rhombohedral InScZnO₄ in R3m, (112̄0) slab, t_film = 8.5 Å; MACE-MPA-0 (machine-learned potential); surface energy γ: 1.00 J/m²
MgAu2TiGe2 in R3m, (11-20) surface, 8.6 Å film; RPBE (remark: doubtful: it includes the strain energy of another functional's geometry); surface energy γ: 0.95 J/m²